When Sr and Si co-doped wurtzite AlN (12.5% and 12.5% of cation sites, respectively) (stress-free, Al₃₆Sr₆Si₆N₄₈ SQS supercell, one configuration, monodomain) is calculated with HSE06 hybrid DFT (remark: not checked against measurements), the e33 piezoelectric coefficient is 1.07 C/m², the e31 piezoelectric coefficient is -0.42 C/m², the e15 piezoelectric coefficient is -0.36 C/m² and the clamped-film piezoelectric coefficient e31,f is -0.76 C/m². We ran DFT-LDA on Mg and Ta co-doped wurtzite AlN (16.7% and 8.33% of cation sites, respectively) (stress-free, Al₃₆Mg₈Ta₄N₄₈ SQS supercell, one configuration, monodomain) (remark: not checked against measurements) and found that its e33 piezoelectric coefficient is 2.00 C/m², its e31 piezoelectric coefficient is -0.63 C/m², its e15 piezoelectric coefficient is -0.32 C/m² and its clamped-film piezoelectric coefficient e31,f is -1.51 C/m². When polar orthorhombic (Pca21) HfO2 with La on 6.25% of the cation sites, Y on 6.25% of the cation sites and compensating vacancies on 3.12% of the O sites (stress-free, one quasi-random Hf28La2Y2O62 cell, single domain, axis 1 the long one and 3 along the polarization as counted from fluorite) is calculated with HSE06 hybrid DFT (remark: not checked against measurements), the e33 piezoelectric coefficient is -0.76 C/m², the e31 piezoelectric coefficient is -0.45 C/m², the e32 piezoelectric coefficient is -0.97 C/m², the e15 piezoelectric coefficient is -0.03 C/m² and the e24 piezoelectric coefficient is 0.72 C/m². We ran r2SCAN+rVV10 on Be and Hf co-doped wurtzite AlN (12.5% and 12.5% of cation sites, respectively) (stress-free, Al₃₆Be₆Hf₆N₄₈ SQS supercell, one configuration, monodomain) (remark: not checked against measurements) and found that its e33 piezoelectric coefficient is 2.31 C/m², its e31 piezoelectric coefficient is -0.77 C/m², its e15 piezoelectric coefficient is -0.20 C/m² and its clamped-film piezoelectric coefficient e31,f is -1.81 C/m². When Hf₀.₅Zr₀.₅O₂ (polar orthorhombic, Pca2_1) co-doped with Y on 6.25% and Ti on 3.12% of cation sites, with charge-compensating vacancies on 1.56% of the O sublattice (at zero stress, single quasirandom Zr₁₅Hf₁₄Y₂TiO₆₃ supercell without domain walls, tensor axes: 1 long axis, 3 along P (P = 0 in fluorite)) is calculated with HSE06 hybrid DFT (remark: not checked against measurements), the e33 piezoelectric coefficient is -1.56 C/m², the e31 piezoelectric coefficient is -2.65 C/m², the e32 piezoelectric coefficient is -1.88 C/m², the e15 piezoelectric coefficient is -0.33 C/m² and the e24 piezoelectric coefficient is 0.57 C/m². We ran r2SCAN meta-GGA on boron-doped wurtzite Al₀.₆₇Sc₀.₃₃N (4.17% of cation sites) (stress-free, Al₃₀Sc₁₆B₂N₄₈ SQS supercell, one configuration, monodomain) (remark: not checked against measurements) and found that its e33 piezoelectric coefficient is 2.77 C/m², its e31 piezoelectric coefficient is -0.74 C/m², its e15 piezoelectric coefficient is -0.22 C/m² and its clamped-film piezoelectric coefficient e31,f is -2.47 C/m². When Pca21-phase HfO₂ with W on 12.5% and vacancies on 6.25% of the cation sites, the vacancies compensating the dopant charge (at zero stress, single quasirandom Hf₂₆W₄O₆₄ supercell without domain walls, tensor axes: 1 long axis, 3 along P (P = 0 in fluorite)) is calculated with r2SCAN+rVV10 (remark: not checked against measurements), the e33 piezoelectric coefficient is -1.79 C/m², the e31 piezoelectric coefficient is -3.12 C/m², the e32 piezoelectric coefficient is -2.09 C/m², the e15 piezoelectric coefficient is -0.65 C/m² and the e24 piezoelectric coefficient is 0.41 C/m². When polar orthorhombic (Pca21) HfO2 with Y on 12.5% of the cation sites and Ta on 12.5% of the cation sites (stress-free, one quasi-random Hf24Y4Ta4O64 cell, single domain, axis 1 the long one and 3 along the polarization as counted from fluorite) is calculated with DFT-LDA (remark: not checked against measurements), the e33 piezoelectric coefficient is -1.59 C/m², the e31 piezoelectric coefficient is -1.37 C/m², the e32 piezoelectric coefficient is -1.36 C/m², the e15 piezoelectric coefficient is -0.17 C/m² and the e24 piezoelectric coefficient is 0.77 C/m². When europium-doped HfO₂ in the polar Pca2_1 phase, Eu on 6.25% of cation sites with compensating V_O on 1.56% of O sites (at zero stress, single quasirandom Hf₃₀Eu₂O₆₃ supercell without domain walls, tensor axes: 1 long axis, 3 along P (P = 0 in fluorite)) is calculated with r2SCAN meta-GGA (remark: not checked against measurements), the e33 piezoelectric coefficient is -1.32 C/m², the e31 piezoelectric coefficient is -1.71 C/m², the e32 piezoelectric coefficient is -1.47 C/m², the e15 piezoelectric coefficient is -0.28 C/m² and the e24 piezoelectric coefficient is 0.59 C/m². When HfO₂ (polar orthorhombic, Pca2_1) co-doped with Gd on 12.5% and Ge on 6.25% of cation sites, with charge-compensating vacancies on 3.12% of the O sublattice (at zero stress, single quasirandom Hf₂₆Gd₄Ge₂O₆₂ supercell without domain walls, tensor axes: 1 long axis, 3 along P (P = 0 in fluorite)) is calculated with DFT-LDA (remark: not checked against measurements), the e33 piezoelectric coefficient is -0.79 C/m², the e31 piezoelectric coefficient is 0.17 C/m², the e32 piezoelectric coefficient is -0.77 C/m², the e15 piezoelectric coefficient is 0.83 C/m² and the e24 piezoelectric coefficient is 1.10 C/m². We ran DFT (PBEsol) on ZrO₂ in space group Pca2₁ (No. 29) ((111) thin film under +3% epitaxial strain, equal biaxial, single-domain, Cartesian 1 along the longest lattice vector, 3 along +P with fluorite as the zero of polarization) (remark: not checked against measurements) and found that its e33 piezoelectric coefficient is -1.98 C/m², its e31 piezoelectric coefficient is -3.41 C/m², its e32 piezoelectric coefficient is -2.62 C/m², its e15 piezoelectric coefficient is -0.47 C/m² and its e24 piezoelectric coefficient is 0.92 C/m². When wz-GaN:Sc (16.7 at.% of cations) with Sc in unbroken [0001] columns (unstrained single-domain Ga₄₀Sc₈N₄₈ supercell) is calculated with r2SCAN meta-GGA (remark: not checked against measurements), the e33 piezoelectric coefficient is 1.14 C/m², the e31 piezoelectric coefficient is -0.45 C/m², the e15 piezoelectric coefficient is -0.27 C/m² and the clamped-film piezoelectric coefficient e31,f is -0.84 C/m². We ran DFT-LDA on wurtzite Zn0.67Mg0.33O with Be on 16.7% of the cation sites (stress-free, one quasi-random Zn24Mg16Be8O48 cell, single domain) (remark: not checked against measurements) and found that its e33 piezoelectric coefficient is 1.46 C/m², its e31 piezoelectric coefficient is -0.66 C/m², its e15 piezoelectric coefficient is -0.47 C/m² and its clamped-film piezoelectric coefficient e31,f is -1.43 C/m². When Li and B co-doped wurtzite ZnO (25% and 25% of cation sites, respectively) (stress-free, Zn₂₄Li₁₂B₁₂O₄₈ SQS supercell, one configuration, monodomain) is calculated with r2SCAN meta-GGA (remark: not checked against measurements), the e33 piezoelectric coefficient is 0.97 C/m², the e31 piezoelectric coefficient is -0.79 C/m², the e15 piezoelectric coefficient is -0.34 C/m² and the clamped-film piezoelectric coefficient e31,f is -1.28 C/m². When wurtzite GaN with Ca on 33.3% of the cation sites and Nb on 16.7% of the cation sites (stress-free, one quasi-random Ga24Ca16Nb8N48 cell, single domain) is calculated with r2SCAN meta-GGA (remark: not checked against measurements; functionals disagree widely), the e33 piezoelectric coefficient is 0.51 C/m². We ran r2SCAN meta-GGA on Hf₀.₅Zr₀.₅O₂ (polar orthorhombic, Pca2_1) co-doped with La on 3.12% and Al on 3.12% of cation sites, with charge-compensating vacancies on 1.56% of the O sublattice (at zero stress, single quasirandom Hf₁₅Zr₁₅LaAlO₆₃ supercell without domain walls, tensor axes: 1 long axis, 3 along P (P = 0 in fluorite)) (remark: not checked against measurements) and found that its e33 piezoelectric coefficient is -1.45 C/m², its e31 piezoelectric coefficient is -1.60 C/m², its e32 piezoelectric coefficient is -1.70 C/m², its e15 piezoelectric coefficient is -0.24 C/m² and its e24 piezoelectric coefficient is 0.55 C/m². We ran DFT-LDA on Li and Ti co-doped wurtzite GaN (2.08% and 4.17% of cation sites, respectively) (stress-free, Ga₄₅Ti₂LiN₄₈ SQS supercell, one configuration, monodomain) (remark: not checked against measurements) and found that its e33 piezoelectric coefficient is 0.87 C/m², its e31 piezoelectric coefficient is -0.45 C/m², its e15 piezoelectric coefficient is -0.30 C/m² and its clamped-film piezoelectric coefficient e31,f is -0.69 C/m². We ran r2SCAN+rVV10 on Al-doped wurtzite ZnO with Al on 8.33% of cation sites and charge-compensating vacancies on 4.17% of cation sites (stress-free, Zn₄₂Al₄O₄₈ SQS supercell, one configuration, monodomain) (remark: not checked against measurements) and found that its e33 piezoelectric coefficient is 1.33 C/m², its e31 piezoelectric coefficient is -0.63 C/m², its e15 piezoelectric coefficient is -0.50 C/m² and its clamped-film piezoelectric coefficient e31,f is -1.31 C/m². We ran r2SCAN+rVV10 on polar orthorhombic (Pca21) HfO2 ((001) film at -3% biaxial strain, single domain, axis 1 the long one and 3 along the polarization as counted from fluorite) (remark: not checked against measurements) and found that its e33 piezoelectric coefficient is -0.51 C/m², its e31 piezoelectric coefficient is -0.71 C/m², its e32 piezoelectric coefficient is -1.61 C/m², its e15 piezoelectric coefficient is 0.02 C/m² and its e24 piezoelectric coefficient is 0.84 C/m². We ran r2SCAN meta-GGA on Ca and Ti co-doped wurtzite AlN (16.7% and 16.7% of cation sites, respectively) (film orientation (0001), +3% biaxial strain, single quasi-random Al₃₂Ca₈Ti₈N₄₈ supercell, mono-domain) (remark: not checked against measurements) and found that its e33 piezoelectric coefficient is 2.10 C/m², its e31 piezoelectric coefficient is -0.32 C/m², its e15 piezoelectric coefficient is -0.08 C/m² and its clamped-film piezoelectric coefficient e31,f is -1.48 C/m². We ran DFT (PBEsol) on scandium-doped wurtzite AlN (41.7% of cation sites) (film orientation (0001), +2% biaxial strain, single quasi-random Al₂₈Sc₂₀N₄₈ supercell, mono-domain) (remark: not checked against measurements; functionals disagree widely) and found that its e33 piezoelectric coefficient is 4.49 C/m². We ran DFT-LDA on Ti-doped wurtzite ZnO with Ti on 4.17% of cation sites and charge-compensating vacancies on 4.17% of cation sites (stress-free, Zn₄₄Ti₂O₄₈ SQS supercell, one configuration, monodomain) (remark: not checked against measurements) and found that its e33 piezoelectric coefficient is 1.35 C/m², its e31 piezoelectric coefficient is -0.65 C/m², its e15 piezoelectric coefficient is -0.47 C/m² and its clamped-film piezoelectric coefficient e31,f is -1.36 C/m². When barium-doped Hf₀.₅Zr₀.₅O₂ in the polar Pca2_1 phase, Ba on 6.25% of cation sites with compensating V_O on 3.12% of O sites ((111) film, +2% biaxial strain, Hf₁₅Zr₁₅Ba₂O₆₂ SQS cell, single domain, axis 1 = long axis, axis 3 ∥ P (fluorite reference)) is calculated with DFT-LDA (remark: not checked against measurements; the polar phase is strongly distorted; functionals disagree widely), the e33 piezoelectric coefficient is -1.53 C/m². We ran r2SCAN+rVV10 on gadolinium-doped wurtzite Al₀.₈₃Sc₀.₁₇N (4.17% of cation sites) (stress-free, Al₃₈Sc₈Gd₂N₄₈ SQS supercell, one configuration, monodomain) (remark: not checked against measurements) and found that its e33 piezoelectric coefficient is 1.91 C/m², its e31 piezoelectric coefficient is -0.67 C/m², its e15 piezoelectric coefficient is -0.33 C/m² and its clamped-film piezoelectric coefficient e31,f is -1.53 C/m². When wurtzite AlN with In on 8.33% of the cation sites and La on 8.33% of the cation sites (stress-free, one quasi-random Al40In4La4N48 cell, single domain) is calculated with r2SCAN meta-GGA (remark: not checked against measurements), the e33 piezoelectric coefficient is 1.41 C/m², the e31 piezoelectric coefficient is -0.56 C/m², the e15 piezoelectric coefficient is -0.45 C/m² and the clamped-film piezoelectric coefficient e31,f is -1.01 C/m². When antimony-doped Hf₀.₅Zr₀.₅O₂ in the polar Pca2_1 phase, Sb on 18.8% of cation sites with compensating V_O on 4.69% of O sites (at zero stress, single quasirandom Hf₁₃Zr₁₃Sb₆O₆₁ supercell without domain walls, tensor axes: 1 long axis, 3 along P (P = 0 in fluorite)) is calculated with DFT-LDA (remark: not checked against measurements), the e33 piezoelectric coefficient is -1.06 C/m², the e31 piezoelectric coefficient is -1.23 C/m², the e32 piezoelectric coefficient is -1.24 C/m², the e15 piezoelectric coefficient is -0.29 C/m² and the e24 piezoelectric coefficient is 0.49 C/m². When Zr-doped wurtzite Al₀.₇₅Sc₀.₂₅N with Zr on 18.8% of cation sites and charge-compensating vacancies on 6.25% of cation sites (stress-free, Al₂₄Sc₁₂Zr₉N₄₈ SQS supercell, one configuration, monodomain) is calculated with r2SCAN meta-GGA (remark: not checked against measurements), the e33 piezoelectric coefficient is 3.82 C/m², the e31 piezoelectric coefficient is -0.73 C/m², the e15 piezoelectric coefficient is -0.07 C/m² and the clamped-film piezoelectric coefficient e31,f is -3.98 C/m². We ran DFT-LDA on Ga,Nb-codoped polar orthorhombic Hf₀.₅Zr₀.₅O₂ (Pca2₁) with 12.5% Ga and 12.5% Nb on the cation sites (at zero stress, single quasirandom Hf₁₂Zr₁₂Ga₄Nb₄O₆₄ supercell without domain walls, tensor axes: 1 long axis, 3 along P (P = 0 in fluorite)) (remark: not checked against measurements; functionals disagree widely) and found that its e33 piezoelectric coefficient is -1.89 C/m². When gadolinium-doped wurtzite Al₀.₈₃Sc₀.₁₇N (8.33% of cation sites) (stress-free, Al₃₆Sc₈Gd₄N₄₈ SQS supercell, one configuration, monodomain) is calculated with r2SCAN+rVV10 (remark: not checked against measurements), the e33 piezoelectric coefficient is 2.09 C/m², the e31 piezoelectric coefficient is -0.70 C/m², the e15 piezoelectric coefficient is -0.33 C/m² and the clamped-film piezoelectric coefficient e31,f is -1.73 C/m². When Pca2_1 ZrO₂:Al with 6.25% Al on the cation sublattice and 1.56% compensating plus 1.56% uncompensated V_O on the O sublattice (at zero stress, single quasirandom Zr₃₀Al₂O₆₂ supercell without domain walls, tensor axes: 1 long axis, 3 along P (P = 0 in fluorite)) is calculated with DFT (PBEsol) (remark: not checked against measurements), the e33 piezoelectric coefficient is -1.44 C/m², the e31 piezoelectric coefficient is -1.37 C/m², the e32 piezoelectric coefficient is -1.62 C/m², the e15 piezoelectric coefficient is -0.37 C/m² and the e24 piezoelectric coefficient is 0.91 C/m². We ran r2SCAN meta-GGA on wurtzite AlN with Gd on 33.3% of the cation sites ((0001) film at +3% biaxial strain, one quasi-random Al32Gd16N48 cell, single domain) (remark: not checked against measurements) and found that its e33 piezoelectric coefficient is 2.24 C/m², its e31 piezoelectric coefficient is -0.55 C/m², its e15 piezoelectric coefficient is -0.23 C/m² and its clamped-film piezoelectric coefficient e31,f is -1.68 C/m². We ran DFT-LDA on Li and Hf co-doped wurtzite GaN (4.17% and 8.33% of cation sites, respectively) (stress-free, Ga₄₂Hf₄Li₂N₄₈ SQS supercell, one configuration, monodomain) (remark: not checked against measurements) and found that its e33 piezoelectric coefficient is 1.05 C/m², its e31 piezoelectric coefficient is -0.48 C/m², its e15 piezoelectric coefficient is -0.31 C/m² and its clamped-film piezoelectric coefficient e31,f is -0.82 C/m².